Computed values

When the RuF₅ + AlH₃ → AlH₃F + RuF₄ reaction with all species adsorbed on Al-terminated RuAl(100) is calculated with r2SCAN+rVV10//rev-vdW-DF2 (remark: the same calculation in rev-vdW-DF2 missed its lab check), the reaction barrier referenced to the separately adsorbed reactants is 0.93 eV.
We ran optB88-vdW//rev-vdW-DF2 on NH₃* + F* → NH₂* + HF* on Si-terminated C54-TiSi₂(111) (remark: the same calculation in rev-vdW-DF2 missed its lab check) and found that its reaction barrier referenced to the separately adsorbed reactants is 0.98 eV.
When Ta at the Σ7 (321)[-111] symmetric tilt grain boundary in bcc Mo (substituting for Mo, 1.08 solute atoms per nm²) is calculated with r2SCAN + Landauer transport (remark: this method missed its lab check on pure metals' clean boundaries; may not be converged), the solute-induced increase in specific grain boundary resistance is 0.032 fΩ m², the Sharvin-corrected specific resistance is 0.798 fΩ m², the average electron reflection coefficient is 48.8 % and the Landauer conductance per unit area is 0.6107 ×10¹⁵ S/m².
We ran r2SCAN+rVV10 on tris(acetylacetonato)ruthenium adsorbed on a full inhibitor layer of acetic acid (bound by AcOH + OH* → C2H3O2* + H2O; 3.4 per nm²), less one molecule per cell, on amorphous SiO2 with 4.1 OH per nm² (1.45 nm² cell) (remark: crowded by its periodic images; one patch of a glass that a learned potential made; the slab has a lower form) and found that its nearest-neighbor distance from the molecule's O to inhibitor H is 2.08 Å, its precursor Ru height above the top non-hydrogen atom of the undisturbed layer is 0.4 Å and its net Bader charge of the adsorbed molecule is 0.03 e.
When one impact of a neutral 25 eV H atom on bare (0001) face of Ru (perpendicular incidence, nominal impact point 0.1 Å from the topmost Ru, incidence axis 0.10 Å from Ru in the top layer and 1.48 Å from Ru 2.0 Å below that layer, Ts = 0 K, depth zero at the host's topmost atom and increasing into the bulk) is calculated with r2SCAN molecular dynamics (remark: the pseudopotentials make the closest collision's repulsion too high; one trajectory, not a mean; leaves out the loss to the electrons, which may be larger), the instantaneous projectile kinetic energy (t = 0.1 fs) is 25.38 eV, the instantaneous projectile kinetic energy (t = 1 fs) is 26.64 eV, the instantaneous projectile kinetic energy (t = 1.9 fs) is 27.51 eV, the instantaneous projectile kinetic energy (t = 2.8 fs) is 16.04 eV, the instantaneous projectile kinetic energy (t = 3.3 fs) is 0.44 eV and the instantaneous projectile kinetic energy (t = 4.4 fs) is 25.25 eV.
We ran B2GP-PLYP-D3(BJ)//ωB97X-D3(BJ) on gaseous IrCl(NH2) (name: amidochloroiridium) (remark: not checked against measurements; a ground state's spin is unsure; spin-contaminated) and found that its VIE is 9.15 eV, its IE_ad is 8.68 eV, its EA_v is 1.91 eV and its AEA is 2.29 eV.
We ran harmonic transition-state theory on rev-vdW-DF2 on H atom transfer from adsorbed CH₃NH to the Si-terminated NbSi₂(101̄2) surface, leaving CH₃N* (remark: this method missed its lab check on barriers) and found that its log₁₀ of the forward rate constant kf (s⁻¹) at 200 °C is 3.0, its log₁₀ of the forward rate constant kf (s⁻¹) at 300 °C is 4.9, its log₁₀ of the forward rate constant kf (s⁻¹) at 400 °C is 6.2 and its log10 of the backward rate constant in site⁻¹ s⁻¹ at 300 °C and unit coverages is 2.2.
We ran BEEF-vdW on rev-vdW-DF2 geometries on an ordered monolayer of the thiol C12H26S (R-SH → RS* + ½ H2, R = dodecyl) on unmodified tantalum (110) (2-molecule cell, 3.72 molecules/nm²) (remark: this kind of calculation missed its lab check; such changes were mostly too negative) and found that its ΔWF upon coating is -2.04 eV.
When a Si dangling bond (backed by two Si and one Ge, a model of the Pb1 centre) near the interface of SiO₂ on pseudomorphic Si₀.₇₅Ge₀.₂₅(001) with the in-plane lattice constant of Si (1.0 Å into the Si0.75Ge0.25 from interface 1, total charge 0, reaction: Si• + HCl → Si-Cl + H) is calculated with RPBE (remark: one path at one site in one model; not checked against measurements), the ΔE = E_final − E_initial is 1.48 eV.
We ran ωB97X-D3(BJ) on gaseous CrOBr3⁺ (singlet, cation of: tribromooxochromium) (remark: a ground state's spin is unsure) and found that its r(Cr-O) is 1.496 Å, its distance between the central Cr atom and a coordinating Br atom is 2.172 Å, its min ∠Br-Cr-Br is 110 degrees, its maximum bond angle θ(Br-Cr-Br) is 111 degrees, its minimum Br-Cr-O angle is 108 degrees and its maximum Br-Cr-O angle is 109 degrees.
We ran DFT-r2SCAN on a S-on-Si substitution in 4H-silicon carbide (Si_k site, net magnetic moment 1 μB when the charge is -1 and 0 μB when it is -2) (remark: one charge would lose its carrier to a band) and found that its ΔQ (-1/-2) is 1.66 amu^½ Å and its largest shift in atomic position between the relaxed -1 and -2 charge states is 0.34 Å.
When a single Co adatom on Cu(111) under 1.5% of biaxial tension is calculated with r2SCAN+rVV10, the nearest-neighbor Cu distance at the lowest-energy site is 2.37 Å, the perpendicular height over the clean surface's highest atom, in the most favorable site is 1.80 Å, the Bader charge at the preferred adsorption site is 0.19 e, the magnitude of the adatom's Hirshfeld magnetic moment (spin only) at the lowest-energy site is 2.13 μ_B and the ΔE(hcp − fcc) is 0.009 eV.
When Ru on Zr's site in ZrO2 [P42/nmc] is calculated with DD-RSH-CAM, the d_min(Ru–O), q = +4 is 1.78 Å, the ruthenium displacement from the lattice site in the +4 charge state is 0.19 Å, the d_min(Ru–O), q = +1 is 1.90 Å, the ruthenium displacement from the lattice site in the +1 charge state is 0.40 Å, the d_min(Ru–O), q = 0 is 1.90 Å and the ruthenium displacement from the lattice site in the 0 charge state is 0.38 Å.
We ran harmonic transition-state theory on rev-vdW-DF2 on CHNCH* → HCN* + CH* on Si-terminated tetragonal MoSi₂(112) (remark: this method missed its lab check on barriers; the surface itself rearranges) and found that its log₁₀ of the forward rate constant kf (s⁻¹) at 200 °C is 1.1, its log₁₀ of the forward rate constant kf (s⁻¹) at 300 °C is 3.2, its log₁₀ of the forward rate constant kf (s⁻¹) at 400 °C is 4.6 and its log10 of the backward rate constant in site⁻¹ s⁻¹ at 300 °C and unit coverages is -5.0.
When TiO₂ (anatase, 8 f.u.) with Er on 1 of the Ti sites and 1 H in interstitial positions (minimum-energy configuration among those examined, symmetry P1, at zero applied stress, ideal anatase axes ordered a ≤ b) is calculated with DFT (LDA) (remark: not checked against measurements; functionals disagree on whether it's polar; the cell is polar, so this may be a frozen ferroelectric's response; includes local shifts around the defects), the formal-charge ionic polarization is 5.1 μC/cm².
We ran LAK on r2SCAN geometries on an In atom (bonded to 5 O; 3.16 Å from the defect) at interstitial H (charge +1; as a hydroxyl; nearest metals Ga at 2.4 Å, In at 2.6 Å, Zn at 2.6 Å, Ga at 2.8 Å and In at 3.1 Å) in amorphous In-Ga-Zn-O (In:Ga:Zn = 3:2:1) (remark: such values missed their lab check, which had only other elements; a learned potential made the glass) and found that its ¹¹⁵In quadrupolar coupling constant C_Q is 118 MHz.
When the reaction Pt(cyclo[CH2CH2CHCHCH2CHCHCH])(CH3)2* → Pt(CH3)2* + cyclo[CH2CH2CHCHCH2CHCHCH]* on Si-terminated PtSi(011) (axes b < a < c) is calculated with rev-vdW-DF2 (remark: this method missed its lab check; the saddle is mainly another motion than the bond's breaking), the activation energy from the adsorbed reactant is 1.04 eV.
When the gas-phase dissociation HfCpBr3⁻ → HfBr3 + Cp⁻ is calculated with ωB97M-V//ωB97X-D3(BJ) (remark: not checked against measurements), the dissociation energy (T = 0 K) is 3.79 eV.
We ran ωB97M-V//ωB97X-D3(BJ) on gaseous Cu and found that its spin multiplicity of the ground state is 2.
We ran LAK on r2SCAN geometries on an In atom (neighbours O at 2.05, 2.15, 2.15, 2.18 and 2.25 Å; nearest metal Zn at 3.00 Å; 5.08 Å from the defect) at an O vacancy (charge +1; the missing O was bonded to 1 In, 1 Ga and 2 Zn; nearest metals Ga at 1.9 Å, Zn at 2.2 Å, Zn at 2.2 Å, In at 2.9 Å and Ga at 3.2 Å) in amorphous In-Ga-Zn oxide (In:Ga:Zn = 4:2:3) (remark: not checked against measurements; a learned potential made the glass; the isotropic part lacks core polarization; this form is never the stable one in HSE06) and found that its a_iso(¹¹⁵In) is 48.5 MHz, its ¹¹⁵In hyperfine coupling tensor principal component (smallest in magnitude) is 47.1 MHz, its ¹¹⁵In HFCC (intermediate-magnitude principal component) is 47.3 MHz and its principal value of A(¹¹⁵In) with the largest magnitude is 51.1 MHz.
We ran r2SCAN+rVV10 on a 5-layer stack of MoS2 in AbA BcB CaC AcA CbC stacking (sites lettered from the bottom, anions in capitals) (remark: not checked against measurements) and found that its interlayer binding energy Eb per interface is 22.19 meV Å⁻², its dipole potential step (upper vacuum relative to lower vacuum) is -167.8 mV and its out-of-plane dipole moment per unit area P_2D (positive upward) is -1.486 pC/m.
We ran DFT-r2SCAN on an O atom (bonded to 1 In and 2 Ga; 3.07 Å from the defect) at interstitial H (charge -1; as a hydroxyl; nearest metals Ga at 2.4 Å, In at 2.7 Å, In at 2.8 Å, Ga at 3.1 Å and Zn at 3.4 Å) in amorphous In-Ga-Zn-O (In:Ga:Zn = 1:3:2) (remark: not checked against measurements; a learned potential made the glass; metals trap two of the electrons, and in HSE06 such forms are almost never as stable as charge +1; without the cell's charged background, about 0.2 eV higher per unit of positive charge; with the core hole its sign may differ) and found that its initial-state contribution to the O 1s binding energy shift from the average over O atoms in the defect-free film is 0.03 eV and its O 1s binding energy shift in the initial-state approximation, relative to the same atom without the defect is 0.00 eV.
When the gas-phase dissociation SnH2(NMe2) → SnH(NMe2) + H is calculated with PBE0-D3(BJ)//ωB97X-D3(BJ) (remark: not checked against measurements), the 0 K bond dissociation energy is 1.49 eV.
We ran binary-encounter-Bethe (BEB) theory on Hartree-Fock orbitals with an ωB97M-V threshold on gaseous Sn(tBu)(NMe2)3 (name: (tert-butyl)tris(dimethylamido)tin) (remark: not checked against measurements) and found that its total ionization cross section at an incident electron energy of 8 eV is 0.243 Å², its total ionization cross section at an incident electron energy of 10 eV is 1.19 Å², its total ionization cross section at an incident electron energy of 12 eV is 2.47 Å², its total ionization cross section at an incident electron energy of 15 eV is 5.39 Å², its total ionization cross section at an incident electron energy of 20 eV is 13.3 Å² and its total ionization cross section at an incident electron energy of 30 eV is 25.5 Å².
When a layer of adsorbed NH on Si-terminated TiSi(210) (lattice parameters b < c < a) (in-plane cell area 0.97 nm²) is calculated with r2SCAN+rVV10//rev-vdW-DF2 (remark: not checked against measurements), the average formation energy per adsorbed species at 12.3 per square nanometre, relative to NH₃ and H₂ in the gas phase is -0.43 eV.
When the band of the bend of SiH bonded to two Si and Sn (the higher in wavenumber of 2 such; one mode per cell) at the reacting site after the step SiH4(g) → SiH3* + H* (at the two atoms of one dimer (bare Si and bare Sn)) on bare silicon (001) surface with a 2×1 reconstruction (in-plane cell area of 2.4 nm²) is calculated with DFT-PBEsol (remark: the product may have lower forms), the vibrational frequency in the harmonic approximation is 587 cm-1.
We ran LAK on r2SCAN geometries on an O atom (bonded to 3 In and 1 Ga; to 2 In, 1 Ga and 1 Zn without the defect; 3.68 Å from the defect) at an O vacancy (charge +2; the missing O was bonded to 2 In and 1 Ga; nearest metals In at 2.0 Å, In at 2.2 Å, Ga at 2.3 Å, In at 3.6 Å and Zn at 3.8 Å) in amorphous In-Ga-Zn-O (In:Ga:Zn = 10:1:1) (remark: such values missed their lab check; a learned potential made the glass; includes a lasting rearrangement of the glass) and found that its nuclear quadrupole coupling constant C_Q of ¹⁷O is 1.52 MHz.
We ran one-shot HSE06 on r2SCAN+rVV10 orbitals and geometries on an M-phase (P21/c) Hf₀.₅Zr₀.₅O₂ (1̄01) film with 8 layers of metal ions and vacuum on both sides (alternate-plane Hf/Zr ordering, ε_biaxial = +1.5%, bare surfaces) (remark: this method missed its lab check; the k-mesh can miss a band edge) and found that its average bulk-referenced IP of the two surfaces is 7.34 eV.
When the gas-phase reaction HfCp2Cl2 + NH3 → HfCpCl2(NH2) + CpH is calculated with CCSD(T)//PBE0-D3(BJ) (remark: not checked against measurements; the barrier from the reactants' complex may be much higher), the one-step barrier height in enthalpy at 298 K with respect to the free reactants is 133.0 kJ/mol.
We ran PBE0-D3(BJ)/SMD//B3LYP-D4 on the formation of SiHF₂(GeH₃) and GeH₄ from HF and SiHF(GeH₃)₂ in aqueous solution (undissociated solutes at 1 mol L⁻¹ in pure water, no explicit solvent molecules) (remark: checked against only a few measurements; the continuum hydrates HF too weakly) and found that its reaction Gibbs energy ΔrG at 25 °C is -106.2 kJ/mol.
When an O atom (bonded to 3 Al at 1.72 to 1.89 Å; 1.2 Å into the amorphous Al2O3 from the interface) in a stack of Al₂O₃/In₀.₅Ga₀.₅As(110) interface is calculated with HSE06 ΔSCF (remark: atoms' shifts narrowly missed their lab check; one small model of the interface; the alloy is an ordered stand-in), the O 1s XPS peak shift towards higher binding energy from the average position inside the amorphous Al₂O₃ is -0.57 eV.
When perovskite-type SrTiO₃ in which zirconium replaces 1 of the titanium atoms in 4 formula units (P4 phase, (001) film, biaxial strain of -3%) is calculated with r2SCAN+rVV10 (remark: not checked against measurements; for one orientation of the dopants), the fractional contribution of oxygen to the valence band edge is 0.97 and the Ti contribution to the conduction band minimum is 0.96.